At the HSE06 level, Ga$_2$GeN$_4$Zn (Pmn2$_1$) shows an atomic volume of 11.4 Å³ per atom. According to r²SCAN+U, with faces that a learned potential relaxed and DFT didn't, CrF$_3$ (R-3c) has an energy of formation of a 5 nm nanocrystal based on surface slabs optimised with an ML potential instead of DFT of -2.936 eV per atom. According to r2SCAN, 2H-LiS$_2$Ta has a formation energy of -1.45 eV per atom. At the r2SCAN level, the (001) surface of Pt2MnSi (Pnma) shows a workfunction of 4.72 eV. According to r2SCAN, C$_{18}$CoHf$_{36}$Si$_{17}$ (Amm2) has a formation energy of -0.83 eV per atom. At the r2SCAN level, Ba8SrAg6 (R-3) shows a bulk elastic modulus of 15 GPa. According to r2SCAN, W23Rh48Ir (Pm) has a modulus of rigidity (G) of 148 GPa and a Young's modulus (Y) of 382 GPa. At the PBEsol level, InScZr$_2$ (I4/mmm) shows a net spin moment of 0.00 μB/atom. At the r2SCAN level, O$_6$PmSbTi (P312) (remark: 4f levels left out) shows a calculated energy band gap of 3.44 eV. At the r2SCAN level, BCSc (P6$_3$/mmc) shows an atomic volume of 9.0 Å³ per atom. At the r2SCAN level, SeTi$_5$ (C2/m) (no spin) shows a formation energy of -0.28 eV per atom. According to r2SCAN, Pt5ZnP (P4/mmm) has a theoretical density of 16.96 g cm⁻³, a decomposition energy (negative if stable) of -44 meV atom⁻¹, an atomisation energy per atom of 5.22 eV per atom and a Fermi-level density of states of 0.40 per eV per atom. At the HSE06 level, MoO$_6$Sn$_2$ (P4$_2$/mnm) shows a net spin moment of 0.00 μB/atom. According to r²SCAN+rVV10, As$_3$Sn (10-11) (R-3m) has a workfunction of 4.36 eV. At the PBEsol level, InMn$_3$N (Pm-3m) shows an atomic volume of 11.4 Å³ per atom. At the r2SCAN level, beta-InSe (0001) shows an E$_{vac}$ − E$_{VBM}$ of 5.95 eV.